Crystal  Symmetry  Method  net spin moment [Bohr magnetons per atom]
calcium osmium oxide (Ca15OsO16)  P4/mmm  r2SCAN meta-GGA  0.00
tetragonal gamma-LiAlO2  -  HSE06 hybrid DFT  0.00